Computed values

crystal, case, method, remark, "Franck–Condon energy EFC in final charge state +2, from the ground-state geometry of initial charge state +1 [eV]", "electron–phonon coupling strength (Huang–Rhys factor) in charge state +2, from the geometry of charge state +1"
monoclinic HfO2, "Mg on the Hf site, net spin 2 μB at charge +2 and 1 μB at charge +1", HISS, the same atoms are lower as another defect; from an extrapolated curve; such values missed their lab check, 1.30, 42